Calculated properties

formula, space group, case, method, remark, result
3R-CaSi2, R-3m, -, r²SCAN, -, lowest optical phonon frequency at Γ (imaginary shown as negative) 169.6 1/cm
sodium bismuth disulfide, "R-3m, rhombohedral", -0.5% (0001) biaxial strain, GGA-PBE, -, lowest optical phonon frequency at Γ (imaginary shown as negative) 83.51 1/cm
BaSbCl, Cc, "+1.5% uniaxial strain along [010], other dimensions held", GGA-PBEsol, "doubtful: a control may not isolate what it is meant to, or may not be quite as described", lowest optical phonon frequency at Γ (imaginary shown as negative) 19.55 1/cm
ZnGa2S2Se2, Cmm2, -, SevenNet-0+D3(BJ) (machine-learned potential), -, lowest optical phonon frequency at Γ (imaginary shown as negative) 70.88 1/cm
omega-Zr, P6/mmm, -, GGA-PBE, -, lowest optical phonon frequency at Γ (imaginary shown as negative) 71.11 1/cm
TaLi5O5, "C2/m, monoclinic", -, DFT-LDA, -, lowest optical phonon frequency at Γ (imaginary shown as negative) 117.6 1/cm
ordered Cd0.5Zn0.5O, "P3m1, trigonal", "+2.25% equibiaxial strain in (0001), other strain components zero", GGA-PBE, -, lowest optical phonon frequency at Γ (imaginary shown as negative) 72.85 1/cm
TaScBa2O6, "P4/mmm, tetragonal", -, GGA-PBE, -, lowest optical phonon frequency at Γ (imaginary shown as negative) -107.2 1/cm
Ruddlesden-Popper Ba2SnO4, I4/mmm, -1.2% biaxial strain in the (001) plane, GGA-PBE, -, lowest optical phonon frequency at Γ (imaginary shown as negative) 87.87 1/cm
SiGe, Pmma, +1.2% uniaxial strain along [001], GFN1-xTB (tight binding), -, lowest optical phonon frequency at Γ (imaginary shown as negative) 84.54 1/cm
ordered RuGe0.25Si0.75, "R3, rhombohedral", -, r²SCAN, -, lowest optical phonon frequency at Γ (imaginary shown as negative) 152.9 1/cm
alpha-cristobalite silicon(IV) oxide, "P4_12_12, tetragonal", -, MACE-MPA-0+D3(BJ) (machine-learned potential), -, lowest optical phonon frequency at Γ (imaginary shown as negative) 61.38 1/cm
CuCoOSe, R3m, -, PET-MAD-S 1.6 (machine-learned potential), -, lowest optical phonon frequency at Γ (imaginary shown as negative) 98.80 1/cm
Ti4AlN3, P63/mmc, +2% biaxial strain in the (0001) plane, GFN1-xTB (tight binding), -, lowest optical phonon frequency at Γ (imaginary shown as negative) 58.54 1/cm
ordered Ge0.25Si0.75, "P-6m2, hexagonal", +1.5% (11-20) biaxial strain, optB88-vdW, -, lowest optical phonon frequency at Γ (imaginary shown as negative) 68.43 1/cm
In3P2Sb, "P3m1, trigonal", -, GGA-PBEsol, -, lowest optical phonon frequency at Γ (imaginary shown as negative) 32.91 1/cm
WC-type niobium(III) nitride, "P-6m2, hexagonal", uniaxially strained by -1% along [0001], MACE-MPA-0 (machine-learned potential), -, lowest optical phonon frequency at Γ (imaginary shown as negative) 533.2 1/cm
ZrAl2CaO6, "R32, rhombohedral", -, rigid-ion Morse (force field), -, lowest optical phonon frequency at Γ (imaginary shown as negative) -218.2 1/cm
NaGa4, I4/mmm, +1% uniaxial strain along [001], PET-OMat-S (machine-learned potential), -, lowest optical phonon frequency at Γ (imaginary shown as negative) 58.49 1/cm
4H-zinc(II) sulfide, "P6_3mc, hexagonal", "+1.6% equibiaxial strain in (0001), other strain components zero", Stillinger-Weber (force field), -, lowest optical phonon frequency at Γ (imaginary shown as negative) 52.77 1/cm
Al2CoLa, "Cmmm, orthorhombic", -, PET-OMat-S (machine-learned potential), -, lowest optical phonon frequency at Γ (imaginary shown as negative) 54.99 1/cm
Hf2SrSnO6, "Amm2, orthorhombic", -, MACE-MPA-0 (machine-learned potential), -, lowest optical phonon frequency at Γ (imaginary shown as negative) -78.83 1/cm
GeSSe, "P3m1, trigonal", -, rev-vdW-DF2, -, lowest optical phonon frequency at Γ (imaginary shown as negative) 133.7 1/cm
VBa3O5, "I4/mcm, tetragonal", -, SevenNet-0 (machine-learned potential), -, lowest optical phonon frequency at Γ (imaginary shown as negative) -67.26 1/cm
ordered Sc0.5Ga0.5N, "R-3m, rhombohedral", -, GGA-PBEsol, -, lowest optical phonon frequency at Γ (imaginary shown as negative) 136.6 1/cm; mean clamped-ion dielectric constant 8.978
CoCu, P-6m2, -, EAM (force field), -, lowest optical phonon frequency at Γ (imaginary shown as negative) 118.2 1/cm
SnCuCeH, "P-3m1, trigonal", -, GGA-PBE, -, lowest optical phonon frequency at Γ (imaginary shown as negative) 80.83 1/cm
HfGeSiO6, "P2, monoclinic", -, MACE-MPA-0 (machine-learned potential), -, lowest optical phonon frequency at Γ (imaginary shown as negative) -73.70 1/cm
In3GaTe2Se2, F222, -, PET-MAD-S 1.6 (machine-learned potential), -, lowest optical phonon frequency at Γ (imaginary shown as negative) -53.44 1/cm
AgCd2AlS4, Pmn21, -, PET-MAD-S 1.6 (machine-learned potential), -, lowest optical phonon frequency at Γ (imaginary shown as negative) 35.72 1/cm
Cd4SSeTe2, R3m, -, Stillinger-Weber (force field), -, lowest optical phonon frequency at Γ (imaginary shown as negative) 41.75 1/cm
GaBN2, "P3m1, trigonal", -, r²SCAN, -, lowest optical phonon frequency at Γ (imaginary shown as negative) 270.4 1/cm